Computed values

compound; case; theory; remark; result
m-ZrO2 (010) slab in vacuum (P21/c, 6 cation layers); H2O coverage of 1 per 27 Å² on each side; HSE06 on r2SCAN+rVV10 geometries; "not checked against measurements; sensitive to the arrangement of H"; "magnitude of the difference between its faces' vacuum levels 0.28 eV; change in ionisation energy from the bare film (from the bulk band edge, mean of both faces) -1.13 eV"
methylated a-SiO2 representing SiOCH, with surface densities of 2.8 nm⁻² for Si-CH3 and 1.4 nm⁻² for OH; "reaction O-H* + Ru(chd)(CO)3 → O-Ru(CO)3(chd·H)* (Ru(chd)(CO)3 = tricarbonyl(1,3-cyclohexadiene)ruthenium) at a full inhibitor layer of bis(dimethylamino)dimethylsilane (bound by SiMe2(NMe2)2 + H* → SiC4H12N* + C2H7N; 0.7 per nm²), 1.45 nm² surface unit cell"; HSE06-D3(BJ)//r2SCAN+rVV10; "not checked against measurements; from a constrained structure, not a true saddle; one patch of a glass that a learned potential made; the slab may have a lower form"; "transition-state energy (relative to the separated reactants) 2.86 eV; activation barrier (from the adsorbed state) 3.56 eV; shift of the transition-state energy by the inhibitor (inhibited less uninhibited surface, each at its best site) 2.27 eV"